a photodiode's simulation (drift-diffusion, with HSE06's gap and AMSET on r2SCAN's bands) run on Rb2PbO3 (space group Cmc21) finished: photodiode bandwidth = 1.04 GHz, bandwidth-efficiency product = 1.04 GHz, saturation current density = 54.8 A/cm², quantum efficiency at 193 nm = 100 %